Simulation summary

## hydroxylated monoclinic ZrO<sub>2</sub>(-111) with 4.5 bridging OH nm⁻², reaction [C4H8O]H* + HfCl4 → [C4H8O]HfCl3* + HCl at a full inhibitor layer of butanal (bound by butanal + H* → C4H9O*; 3.0 per nm²), 1.33 nm² cell, gas at 10 Pa
transition-state theory on HSE06-D3(BJ)//r2SCAN+rVV10 results
remark: not checked against measurements; an unconfirmed saddle; the separated products may be too high; with estimated vibrations
base-10 logarithm of the per-site net rate in s⁻¹ at 150 °C, assuming no competing reactions: 4.2
base-10 logarithm of the per-site net rate in s⁻¹ at 250 °C, assuming no competing reactions: 4.1
base-10 logarithm of the per-site net rate in s⁻¹ at 350 °C, assuming no competing reactions: 4.1

## bare (111) face of copper, reaction RuCp2 → C10H9Ru* + H* (by C-H scission; RuCp2 = bis(cyclopentadienyl)ruthenium) at a full inhibitor layer of pyridine (bound by pyridine → C5H4N* + ½ H2; 4.7 per nm²), 1.48 nm² cell, gas at 10 Pa
transition-state theory on rev-vdW-DF2//r2SCAN+rVV10 results
remark: not checked against measurements; from a constrained structure, not a true saddle; the final products' energy is unknown; the inhibitors move aside, over an unknown barrier; with estimated vibrations
base-10 logarithm of the per-site net rate in s⁻¹ at 150 °C, assuming no competing reactions: -49.0
base-10 logarithm of the per-site net rate in s⁻¹ at 250 °C, assuming no competing reactions: -39.6
base-10 logarithm of the per-site net rate in s⁻¹ at 350 °C, assuming no competing reactions: -33.1

## bare TiN(100), reaction RuO4 → RuO3* + O* at a full inhibitor layer of butanethiol (bound by BuSH → C4H9S* + ½ H2; 5.6 per nm²), 1.78 nm² cell, gas at 10 Pa
transition-state theory on rev-vdW-DF2//r2SCAN+rVV10 results
remark: not checked against measurements; a surface atom is drawn up, over an unknown barrier; from a constrained structure, not a true saddle; other bonds change too; the inhibitors move aside, over an unknown barrier; the reference layer relaxed to a lower form; the top may be a constrained point on the way into the layer; with estimated vibrations
base-10 logarithm of the per-site net rate in s⁻¹ at 150 °C, assuming no competing reactions: -13.5
base-10 logarithm of the per-site net rate in s⁻¹ at 250 °C, assuming no competing reactions: -10.8
base-10 logarithm of the per-site net rate in s⁻¹ at 350 °C, assuming no competing reactions: -8.9

## amorphous HfO<sub>2</sub> with 6.7 OH/nm², reaction [C4H9O3P]H* + MoO2Cl2 → [C4H9O3P]MoOCl2(OH)* at a full inhibitor layer of butylphosphonic acid (bound by BuPO3H2 + OH* → PC4H10O3* + H2O; 3.3 per nm²), less one molecule per cell,, 1.19 nm² cell, gas at 10 Pa
transition-state theory on rev-vdW-DF2//r2SCAN+rVV10 results
remark: not checked against measurements; one patch of a glass that a learned potential made; the product can fall back, so it assumes a further step that takes 1 s; with estimated vibrations
base-10 logarithm of the per-site net rate in s⁻¹ at 250 °C, assuming no competing reactions: -7.8
base-10 logarithm of the per-site net rate in s⁻¹ at 400 °C, assuming no competing reactions: -9.1
base-10 logarithm of the per-site net rate in s⁻¹ at 550 °C, assuming no competing reactions: -10.0

## amorphous MoO<sub>3</sub> slab with a surface OH density of 4.1 per nm², modeling the native oxide on molybdenum, reaction O-H* + Ru(C6H6)(chd) → O-Ru(C6H6)(chd·H)* (Ru(C6H6)(chd) = (benzene)(1,3-cyclohexadiene)ruthenium), 1.46 nm² cell, gas at 10 Pa
transition-state theory on optB88-vdW//r2SCAN+rVV10 results
remark: r2SCAN+rVV10 missed its lab check on sticking probabilities; a lower path may exist; from a constrained structure, not a true saddle; its electronic state is in doubt; one patch of a glass that a learned potential made; the product can fall back, so it assumes a further step that takes 1 s; with estimated vibrations
base-10 logarithm of the per-site net rate in s⁻¹ at 150 °C, assuming no competing reactions: -5.7
base-10 logarithm of the per-site net rate in s⁻¹ at 250 °C, assuming no competing reactions: -2.3
base-10 logarithm of the per-site net rate in s⁻¹ at 350 °C, assuming no competing reactions: -1.4
base-10 logarithm of the per-site net rate in s⁻¹ at 450 °C, assuming no competing reactions: -3.0

## amorphous Si3N4 with 4.3 NH2 and 4.3 NH per nm², reaction N-H* + HfCl4 → N-HfCl3* + HCl at a full inhibitor layer of hexafluoroacetylacetone (enol) (bound by Hhfac + NH2* → C5HO2F6* + NH3; 1.7 per nm²), 1.16 nm² cell, gas at 10 Pa
transition-state theory on rev-vdW-DF2//r2SCAN+rVV10 results
remark: not checked against measurements; its edge-sharing tetrahedra may be unusually reactive; one patch of a glass that a learned potential made; the slab has a lower form; with estimated vibrations
base-10 logarithm of the per-site net rate in s⁻¹ at 150 °C, assuming no competing reactions: -14.1
base-10 logarithm of the per-site net rate in s⁻¹ at 250 °C, assuming no competing reactions: -11.7
base-10 logarithm of the per-site net rate in s⁻¹ at 350 °C, assuming no competing reactions: -10.1

## amorphous SiO<sub>2</sub> with 4.1 OH/nm², reaction O-[C4H12NSi]* + Ru(EtCp)(NC4H4) → O-Ru(NC4H4)* + [C4H12NSi]EtCp (Ru(EtCp)(NC4H4) = (ethylcyclopentadienyl)(pyrrolyl)ruthenium) at a full inhibitor layer of bis(dimethylamino)dimethylsilane (bound by SiMe2(NMe2)2 + H* → SiC4H12N* + C2H7N; 2.1 per nm²), less one molecule per cell,, 1.45 nm² cell, gas at 10 Pa
transition-state theory on rev-vdW-DF2//r2SCAN+rVV10 results
remark: not checked against measurements; from a constrained structure, not a true saddle; one patch of a glass that a learned potential made; the final products' energy is unknown; the reference layer relaxed to a lower form; the slab has a lower form; with estimated vibrations
base-10 logarithm of the per-site net rate in s⁻¹ at 150 °C, assuming no competing reactions: -49.2
base-10 logarithm of the per-site net rate in s⁻¹ at 250 °C, assuming no competing reactions: -40.2
base-10 logarithm of the per-site net rate in s⁻¹ at 350 °C, assuming no competing reactions: -34.1

## amorphous Ta<sub>2</sub>O<sub>5</sub> with 4.7 OH/nm², reaction O-H* + RuO4 → O-RuO3(OH)*, 1.27 nm² cell, gas at 10 Pa
transition-state theory on r2SCAN+rVV10 results
remark: this method missed its lab check on sticking probabilities; a lower path may exist; one patch of a glass that a learned potential made; the product can fall back, so it assumes a further step that takes 1 s; the slab has a lower form
base-10 logarithm of the per-site net rate in s⁻¹ at 150 °C, assuming no competing reactions: -18.2
base-10 logarithm of the per-site net rate in s⁻¹ at 250 °C, assuming no competing reactions: -17.3
base-10 logarithm of the per-site net rate in s⁻¹ at 350 °C, assuming no competing reactions: -16.7
base-10 logarithm of the per-site net rate in s⁻¹ at 450 °C, assuming no competing reactions: -16.2

## Si(100)-(2×1), with one OH and one H on each dimer, and every OH on the same side of the row, reaction O-[C3H9Si]* + MoO2Cl2 → O-MoOCl2(O[C3H9Si])* at a full inhibitor layer of (dimethylamino)trimethylsilane (bound by SiMe3(NMe2) + H* → SiC3H9* + C2H7N; 3.4 per nm²), 1.18 nm² cell, gas at 10 Pa
transition-state theory on optB88-vdW//r2SCAN+rVV10 results
remark: not checked against measurements; the product can fall back, so it assumes a further step that takes 1 s; with estimated vibrations
base-10 logarithm of the per-site net rate in s⁻¹ at 250 °C, assuming no competing reactions: -19.5
base-10 logarithm of the per-site net rate in s⁻¹ at 400 °C, assuming no competing reactions: -17.3
base-10 logarithm of the per-site net rate in s⁻¹ at 550 °C, assuming no competing reactions: -16.8

## amorphous Al<sub>2</sub>O<sub>3</sub> with 7.2 OH/nm², reaction triazole → C2H2N3* + H* (by N-H scission; triazole = 1,2,4-triazole), 1.11 nm² cell, gas at 10 Pa
transition-state theory on r2SCAN+rVV10 results
remark: this method missed its lab check on sticking probabilities; includes a surface proton's move; one patch of a glass that a learned potential made; other bonds change too; the product can fall back, so it assumes a further step that takes 1 s; the slab has a lower form; with estimated vibrations
base-10 logarithm of the per-site net rate in s⁻¹ at 150 °C, assuming no competing reactions: -7.3
base-10 logarithm of the per-site net rate in s⁻¹ at 250 °C, assuming no competing reactions: -6.2
base-10 logarithm of the per-site net rate in s⁻¹ at 350 °C, assuming no competing reactions: -6.9
base-10 logarithm of the per-site net rate in s⁻¹ at 450 °C, assuming no competing reactions: -8.0

## bare W(110), reaction Hf(NO3)4 → HfN4O12* (with its ring open) at a full inhibitor layer of acetylacetone (enol) (bound by Hacac → C5H7O2* + ½ H2; 2.7 per nm²), 1.48 nm² cell, gas at 10 Pa
transition-state theory on r2SCAN+rVV10 results
remark: not checked against measurements; an upper limit; other bonds change too; with estimated vibrations
base-10 logarithm of the per-site net rate in s⁻¹ at 150 °C, assuming no competing reactions: 4.1
base-10 logarithm of the per-site net rate in s⁻¹ at 250 °C, assuming no competing reactions: 4.0
base-10 logarithm of the per-site net rate in s⁻¹ at 350 °C, assuming no competing reactions: 4.0

## bare (110) face of molybdenum, reaction Ru(tmm)(CO)3 → Ru(tmm)(CO)2* + CO* (Ru(tmm)(CO)3 = tricarbonyl(trimethylenemethane)ruthenium) at a full inhibitor layer of pyridine (bound by pyridine → C5H4N* + ½ H2; 4.6 per nm²), 1.54 nm² cell, gas at 10 Pa
transition-state theory on rev-vdW-DF2//r2SCAN+rVV10 results
remark: not checked against measurements; from a constrained structure, not a true saddle; the final products' energy is unknown; with estimated vibrations
base-10 logarithm of the per-site net rate in s⁻¹ at 150 °C, assuming no competing reactions: -34.8
base-10 logarithm of the per-site net rate in s⁻¹ at 250 °C, assuming no competing reactions: -28.7
base-10 logarithm of the per-site net rate in s⁻¹ at 350 °C, assuming no competing reactions: -24.5

## bare Ru(0001), reaction Hf(NMe2)4 → C8H23HfN4* + H* (by C-H scission; Hf(NMe2)4 = tetrakis(dimethylamido)hafnium) at a full inhibitor layer of acetylacetone (enol) (bound by Hacac → C5H7O2* + ½ H2; 2.5 per nm²), 1.57 nm² cell, gas at 10 Pa
transition-state theory on optB88-vdW//r2SCAN+rVV10 results
remark: not checked against measurements; assumes that the H is carried off; the inhibitors move aside, over an unknown barrier; with estimated vibrations
base-10 logarithm of the per-site net rate in s⁻¹ at 150 °C, assuming no competing reactions: -5.5
base-10 logarithm of the per-site net rate in s⁻¹ at 250 °C, assuming no competing reactions: -5.8
base-10 logarithm of the per-site net rate in s⁻¹ at 350 °C, assuming no competing reactions: -5.9

## AlN(0001) with three NH<sub>2</sub> and one NH<sub>3</sub> per four surface Al atoms, reaction N-H* + butanal → N-(butanal·H)*, 1.00 nm² cell, gas at 10 Pa
transition-state theory on ωB97M-V//r2SCAN+rVV10 results
remark: r2SCAN+rVV10 missed its lab check on sticking probabilities; a lower, reacted state exists; the polar slab has an unscreened field; the product can fall back, so it assumes a further step that takes 1 s
base-10 logarithm of the per-site net rate in s⁻¹ at 150 °C, assuming no competing reactions: -16.5
base-10 logarithm of the per-site net rate in s⁻¹ at 250 °C, assuming no competing reactions: -16.2
base-10 logarithm of the per-site net rate in s⁻¹ at 350 °C, assuming no competing reactions: -16.1
base-10 logarithm of the per-site net rate in s⁻¹ at 450 °C, assuming no competing reactions: -15.9

## model native oxide of Cu: Cu<sub>2</sub>O(100), bridging OH coverage 5.6 per nm², reaction Mo(NtBu)2(NMe2)2 → Mo(NtBu)2(NMe2)* + NMe2* (with further changes of bonds; Mo(NtBu)2(NMe2)2 = bis(tert-butylimido)bis(dimethylamido)molybdenum), 1.43 nm² cell, gas at 10 Pa
transition-state theory on optB88-vdW//r2SCAN+rVV10 results
remark: r2SCAN+rVV10 missed its lab check on sticking probabilities; a lower path may exist; other bonds change too; the product can fall back, so it assumes a further step that takes 1 s; with estimated vibrations
base-10 logarithm of the per-site net rate in s⁻¹ at 150 °C, assuming no competing reactions: -3.0
base-10 logarithm of the per-site net rate in s⁻¹ at 250 °C, assuming no competing reactions: -3.6
base-10 logarithm of the per-site net rate in s⁻¹ at 350 °C, assuming no competing reactions: -4.3
base-10 logarithm of the per-site net rate in s⁻¹ at 450 °C, assuming no competing reactions: -6.1

## amorphous Si<sub>2</sub>N<sub>2</sub>O (1.7 NH<sub>2</sub>/nm², 3.4 OH/nm², 3.4 NH/nm²), reaction O-H* + MoCl5 → O-MoCl4* + HCl at a full inhibitor layer of (dimethylamino)trimethylsilane (bound by SiMe3(NMe2) + H* → SiC3H9* + C2H7N; 2.5 per nm²), less one molecule per cell,, 1.18 nm² cell, gas at 10 Pa
transition-state theory on optB88-vdW//r2SCAN+rVV10 results
remark: not checked against measurements; an unconfirmed saddle; its edge-sharing tetrahedra may be unusually reactive; one patch of a glass that a learned potential made; the slab has a lower form; with estimated vibrations
base-10 logarithm of the per-site net rate in s⁻¹ at 250 °C, assuming no competing reactions: -1.0
base-10 logarithm of the per-site net rate in s⁻¹ at 400 °C, assuming no competing reactions: -1.5
base-10 logarithm of the per-site net rate in s⁻¹ at 550 °C, assuming no competing reactions: -1.9